Simulation summary

According to PET-OMat-S (machine-learned potential), GaAl4As5 (R3m) (-0.5% biaxial strain in the (11-20) plane) has an atomic volume of 23.4 Å³/atom. According to PBEsol, a 2D form of InS (remark: without LO-TO splitting) has a highest Γ-point phonon frequency of 290 cm⁻¹.